DFT results

- Zr2VCo3Si3 (space group Amm2, No. 38): PET-OMat-S (machine-learned potential) shear modulus (Hill average) 87.07 GPa, Young's modulus (Hill average) 223.1 GPa